Calculations on one impact of a neutral 6.8 eV Xe atom on bare Pt(111) (incident at 30° from the normal, on a line that passes 1.73 Å from Pt at the top and 1.21 Å from Pt at the top, slab at 0 K, depths below the host's highest atom, negative above it) with r2SCAN molecular dynamics (remark: one trajectory, not a mean) yield an instantaneous depth of the bombarding particle 119.4 fs into the trajectory of -1.61 Å, an instantaneous depth of the bombarding particle 161.4 fs into the trajectory of -1.93 Å, an instantaneous depth of the bombarding particle 197.4 fs into the trajectory of -2.40 Å, an instantaneous depth of the bombarding particle 233.4 fs into the trajectory of -2.90 Å, an instantaneous depth of the bombarding particle 305.4 fs into the trajectory of -3.88 Å and an instantaneous depth of the bombarding particle 341.4 fs into the trajectory of -4.36 Å.
With r2SCAN molecular dynamics, we obtain for one impact of a neutral 15 eV He atom on bare W(100) (incident along the normal, on a line that passes 1.86 Å from W at the top and 1.99 Å from W at the top, slab at 0 K, depths below the host's highest atom, negative above it) (remark: one trajectory, not a mean) an instantaneous depth of the bombarding particle 0.5 fs into the trajectory of -2.97 Å, an instantaneous depth of the bombarding particle 2.9 fs into the trajectory of -2.32 Å, an instantaneous depth of the bombarding particle 5.4 fs into the trajectory of -1.67 Å, an instantaneous depth of the bombarding particle 7.8 fs into the trajectory of -1.02 Å, an instantaneous depth of the bombarding particle 10.4 fs into the trajectory of -0.38 Å and an instantaneous depth of the bombarding particle 13.3 fs into the trajectory of 0.27 Å.